Computed values

A carbon–nitrogen defect pair (C(B)–N(B)) in hexagonal BN (at the measured lattice, charge 0, spin 1/2, about C1 symmetry, nucleus: B with 3 N at 1.43 to 1.44 Å, 2.42 Å from the atom with the most spin, the lower in isotropic coupling's size of 2 such) was studied in DD-PBE0 on HSE06 geometries, where its isotropic ¹¹B hyperfine coupling constant equals 14.8 MHz, its ¹¹B anisotropic hyperfine constant b (A∥ = a + 2b) equals 2.31 MHz, its boron-11 quadrupole coupling constant (QCC) equals 3.63 MHz and its Voronoi spin population of the atom equals 0.013 electrons.